DFT results

compound	case	functional	remark	ground-state charge for an electron chemical potential at the VBM of monolayer WS2 [e]	stable defect charge at EC − EF = 0 in 1L WS2 [e]
O at an interstitial site near the interface between the WS2 monolayer and its amorphous HfO2 overlayer	0.3 Å into the monolayer WS2 from interface 1, bonded to 3 Hf at charge +1, bonded to 3 Hf at charge -2	HISS	one site in one model; shallow levels aren't counted; includes a wider rearrangement of the stack; the defect moves or rebonds away from this site; its depth differs with its charge	0.00	-2